Computed values

r²SCAN gives CaCu3B (space group P-6m2) a density of states within about 0.2 eV of the Fermi level of 0.405 states/eV per atom, a Drude plasma energy (mean over directions) of 5.916 eV, a Drude plasma energy (in the basal plane) of 4.540 eV, a Drude plasma energy (along c) of 7.986 eV, a resistivity times mean free path, ρλ (mean over directions) of 10.36 10⁻¹⁶ Ω m² and a resistivity times mean free path, ρλ (in the basal plane) of 15.72 10⁻¹⁶ Ω m².

PBEsol predicts that Zr3NiO (space group Cmcm) ((001)-plane biaxial strain: +2%, cell clamped out of plane) has a density of states within about 0.2 eV of the Fermi level of 0.714 states/eV per atom, an energy relative to the unstrained cell of 14.71 meV/atom and a mean in-plane stress, positive in tension of 7.157 GPa.

r²SCAN predicts that L12 trinickel silicide has a density of states within about 0.2 eV of the Fermi level of 0.547 states/eV per atom, a mean Fermi velocity of 1.579 10⁵ m/s, a Drude plasma energy (mean over directions) of 1.973 eV and a resistivity times mean free path, ρλ (mean over directions) of 22.72 10⁻¹⁶ Ω m².

BEEF-vdW predicts that Sn2S3 (space group C2/m) has a density of states within about 0.2 eV of the Fermi level of 0.299 states/eV per atom.